Calculated properties

detailed balance with unit sticking on rev-vdW-DF2 gives SiI2(CH3)2 adsorbed on Cu(111) (remark: this method missed its lab check on binding energies) a log10 of the desorption rate constant in s⁻¹ at 200 °C of 9.4, a log10 of the desorption rate constant in s⁻¹ at 300 °C of 10.6 and a log10 of the desorption rate constant in s⁻¹ at 400 °C of 11.4.

ωB97M-V//r²SCAN+rVV10 predicts that AlMe2Cl adsorbed on amorphous HfO2 with 6.7 F per nm² (coverage 0.84 per nm², intact) (remark: not checked against measurements; one small patch, and a learned potential made the glass; counts from the monomer, though the vapour can be largely dimers; the surface is metastable, as it has a lower form) has an E_slab+ads − E_slab − E_ads,free of -2.09 eV.

r²SCAN predicts that the Σ3 (110) twist grain boundary in diamond-cubic Ge (remark: not checked against measurements) has a reversible work of separation into plain, relaxed crystal faces of 1.76 J/m^2 and a work of separation of the perfect crystal along the grain boundary planes of 2.41 J/m^2.

HSE06 on r²SCAN+rVV10 geometries predicts that polar orthorhombic (Pca21) ZrO2 with Gd on 12.5% of the cation sites and Nb on 12.5% of the cation sites (stress-free, one quasi-random Zr24Gd4Nb4O64 cell, lowest unconstrained path found for polarization reversal in 32 formula units) (remark: the saddle is unconfirmed; 4f levels left out) has a calculated bandgap energy (at the transition state) of 4.84 eV.

HISS + transition-state theory with r²SCAN prefactors gives hydrogen interstitial defect in a-In-Ga-O, In/Ga = 1/2 (remark: a learned potential made the glass; the activation energy is too high, to judge by measurements) a sample-to-sample standard deviation of the diffusion activation energy, charge +1, 100–400 °C of 0.24 eV.

r²SCAN with half a core hole predicts that an O atom (of a hydroxyl; neighbours In at 2.23 Å (which has 5 O), In at 2.26 Å (5 O), Zn at 2.37 Å (4 O); H at 0.966 Å; 0.97 Å from the defect) at interstitial H (charge +1; as a hydroxyl; nearest metals In at 2.7 Å, In at 2.8 Å, Zn at 2.9 Å, In at 3.2 Å and In at 3.6 Å) in InGaZnO4 (amorphous, low density, 4.75 g/cm³) (1 eV broadening, energy scale calibrated to ZnO's measured peak) (remark: not checked against measurements; a learned potential made the glass; includes a lasting rearrangement of the glass) has an absolute height of the 1st of 2 peaks in the oxygen K-edge absorption spectrum of 1.27 Mb and an absolute height of the 2nd of 2 peaks in the oxygen K-edge absorption spectrum of 0.82 Mb.

r²SCAN+rVV10//rev-vdW-DF2 gives MoO2(NH3)Br2* → MoO2(NH2)Br2* + H* on the Mo/N-terminated β-Mo2N(001) surface (remark: the same calculation in rev-vdW-DF2 missed its lab check; a much lower path may exist) a reaction barrier measured from the adsorbed reactant of 2.14 eV.

LAK on r²SCAN geometries gives a Zn atom (bonded to 4 O; 3.45 Å from the defect) at interstitial H (charge +1; as a hydroxyl; nearest metals In at 2.6 Å, In at 2.6 Å, In at 2.7 Å, In at 2.8 Å and Zn at 3.5 Å) in amorphous In-Ga-Zn-O (In:Ga:Zn = 5:1:6) (remark: such values missed their lab check; a learned potential made the glass; includes a lasting rearrangement of the glass) a C_Q(⁶⁷Zn) of 17.3 MHz.

HSE06 on r²SCAN geometries gives the recoil ejection of SiF from the surface of Si(111) with one Si-H bond per outermost atom, of which 2.6 per nm² are converted to Si-F (kick along the outward normal to the group SiF as a whole, which has 3 Si-Si bonds to the surface and whose Si lies 1.62 Å below the highest atom, 1.15 nm² cell at 0 K) (remark: the same calculation in r2SCAN missed its lab check on differences between elements' cohesive energies) an energy to remove a neutral SiF fragment to infinity without any relaxation of 6.39 eV.

ωB97M-V//ωB97X-D3(BJ) gives gaseous CF3O (name: trifluoromethoxy radical) (remark: not checked against measurements; DFT may falsely share the charge between the ion's pieces) an adiabatic ionization energy (the cation is much stretched) of 12.77 eV.

CCSD(T)//PBE0-D3(BJ) gives the gas-phase reaction TiCpF3 → TiCpF2 + F a bond strength as the dissociation enthalpy at T = 298 K of 517.1 kJ/mol.

LAK on r²SCAN geometries gives an O atom (bonded to 3 In and 1 Zn; 2.69 Å from the defect) at an O vacancy holding one H (charge -1; as H on metal; the missing O was bonded to 1 In and 2 Zn; nearest metals Zn at 1.8 Å, Zn at 2.0 Å, In at 2.2 Å, In at 3.2 Å and Zn at 3.3 Å) in amorphous InZnO_x (In/Zn = 1/2) (remark: such values missed their lab check; a learned potential made the glass; it may ionize in a larger cell; metals trap two of the electrons, and in HSE06 such forms are almost never as stable as charge +1) a C_Q (e²qQ/h) of ¹⁷O of 2.69 MHz.

HSE06 + Boltzmann transport with a constant mean free path predicts that Ta5Sb4 (space group I4/m) (r2SCAN structure) (remark: not checked against measurements) has a transverse orbital magnetoresistance ratio averaged over three axes for field times mean free path of 100 T nm of 3.1 %, a transverse orbital magnetoresistance ratio averaged over three axes for field times mean free path of 1000 T nm of 84 %, a longitudinal orbital MR (three-axis average, field × mean free path = 100 T nm) of 2.3 % and a longitudinal orbital MR (three-axis average, field × mean free path = 1000 T nm) of 53 %.

rev-vdW-DF2//r²SCAN+rVV10 predicts that the etch step SF6(g) → 3 F (each on 1 Si) + SF3 (near the surface, with no covalent bond to it), where the SF3 is held as a cation (SF6 breaking its S-F bond) on clean (111)-oriented CoSi2 surface terminating in a silicon–cobalt–silicon triple layer (1.10 nm² cell) (remark: not checked against measurements) has an activation energy E_a, referenced to the adsorbed state of 0.41 eV, a ΔE_TS (relative to the separated reactants) of 0.24 eV, a reverse activation energy of 4.51 eV and an overall activation barrier (maximum energy increase from any state to a subsequent one) of 0.41 eV.

RPBE//rev-vdW-DF2 predicts that BH2/Mo(111) (remark: the same calculation in rev-vdW-DF2 missed its lab check) has a formation energy with BH3(g) and H2(g) as reference states of -2.10 eV.

transition-state theory on optB88-vdW//r²SCAN+rVV10 predicts that the reaction RuCp2 → Ru(C5H5)* + C5H5* (RuCp2 = bis(cyclopentadienyl)ruthenium) on amorphous Ta2O5 with 4.7 OH per nm² (1.27 nm² cell, gas at 10 Pa) (remark: r2SCAN+rVV10 missed its lab check on sticking probabilities; one patch of a glass that a learned potential made; the saddle may be that of another motion; the slab has a lower form; with estimated vibrations) has a base-10 logarithm of the unimolecular rate constant from the adsorbed state in s⁻¹ at 250 °C of -10.7.